{"compound": "S/Ni(100) (single adatom)", "method": "RPBE", "shortest adatom–Ni bond length at the global-minimum site [Å]": 2.21, "adatom height at the lowest-energy site, relative to the outermost atom of the clean surface [Å]": 1.35, "atoms-in-molecules (AIM) charge at the lowest-energy site [e]": -0.57, "adatom local spin magnetic moment, magnitude, by Hirshfeld analysis at the energetically most favourable site [μ_B]": 0.05}